| Compound | Symmetry | Method | Result | observed |
|---|---|---|---|---|
| orthorhombic ZnZr3N | Cmcm | DFT (r2SCAN) | mass per unit volume 6.86 g/cc; energy above the convex hull of competing phases -55 meV per atom; atomisation energy per atom 5.67 eV atom⁻¹; N(E_F) 0.68 per eV per atom | - |
| orthorhombic In2Ru | Fddd | DFT (r2SCAN) | mass per unit volume 10.00 g/cc; energy above the convex hull of competing phases 187 meV per atom; atomisation energy per atom 3.72 eV atom⁻¹; N(E_F) 0.05 per eV per atom | - |
| orthorhombic BaBr2 | Pnma | r2SCAN+rVV10 | mass per unit volume 4.90 g/cc; energy above the convex hull of competing phases -833 meV per atom; atomisation energy per atom 4.29 eV atom⁻¹ | density 4.781 g/cm³ (orthorhombic, 298 K), cohesive energy 3.97 eV per atom |
| triclinic Mn(C4H4N8)(OH)2·4H2O | P-1 | r2SCAN+rVV10 | mass per unit volume 1.90 g/cc; atomisation energy per atom 4.25 eV atom⁻¹ | - |
| cubic V2ZrO7 | Pa-3 | r2SCAN+U | mass per unit volume 2.86 g/cc; energy above the convex hull of competing phases -33 meV per atom | density 3.0223 g/cm³ (cubic, ceramic, 300 K, XRD Rietveld refinement) |
| CaZrMn4Si4 | P4/mmm | DFT (r2SCAN) | mass per unit volume 5.03 g/cc; energy above the convex hull of competing phases 44 meV per atom; atomisation energy per atom 4.45 eV atom⁻¹; N(E_F) 0.36 per eV per atom | - |
| trigonal Bi4Hg3Sb2 | P-3m1 | r2SCAN+rVV10 | mass per unit volume 9.98 g/cc; energy above the convex hull of competing phases 36 meV per atom; atomisation energy per atom 1.95 eV atom⁻¹; N(E_F) 0.23 per eV per atom | - |
| monoclinic Li2SbF5 | Cm | DFT (r2SCAN) | mass per unit volume 3.48 g/cc; energy above the convex hull of competing phases 24 meV per atom; atomisation energy per atom 4.07 eV atom⁻¹ | - |
| monoclinic TiMgLa2O6 | P21/c | DFT (r2SCAN) | mass per unit volume 6.06 g/cc; energy above the convex hull of competing phases -29 meV per atom; atomisation energy per atom 6.70 eV atom⁻¹ | - |
| orthorhombic TiAsTe | Immm | DFT (r2SCAN) | mass per unit volume 6.81 g/cc; energy above the convex hull of competing phases 14 meV per atom; N(E_F) 0.12 per eV per atom | - |
| monoclinic Ti3Fe7O15 | Cc | r2SCAN+U | mass per unit volume 4.95 g/cc; energy above the convex hull of competing phases 30 meV per atom | - |
| tetragonal RuBaO4 | I41/a | DFT (r2SCAN) | mass per unit volume 5.01 g/cc; energy above the convex hull of competing phases 8 meV per atom; atomisation energy per atom 5.09 eV atom⁻¹ | - |
| monoclinic Cu2Ca2Si | C2/c | DFT (r2SCAN) | mass per unit volume 4.01 g/cc; energy above the convex hull of competing phases 27 meV per atom; atomisation energy per atom 3.65 eV atom⁻¹; N(E_F) 0.25 per eV per atom | - |
| hexagonal SrNaAs | P-62m | DFT (r2SCAN) | mass per unit volume 3.80 g/cc; energy above the convex hull of competing phases -74 meV per atom; atomisation energy per atom 2.98 eV atom⁻¹ | - |
| triclinic V2Ba2O7 | P-1 | DFT (r2SCAN) | mass per unit volume 4.50 g/cc; energy above the convex hull of competing phases -19 meV per atom; atomisation energy per atom 6.08 eV atom⁻¹ | - |
| β-Li2SO4 | P21/c | DFT (r2SCAN) | mass per unit volume 2.24 g/cc; energy above the convex hull of competing phases -142 meV per atom; atomisation energy per atom 4.54 eV atom⁻¹ | density 2.22 g/cm³ (298 K) |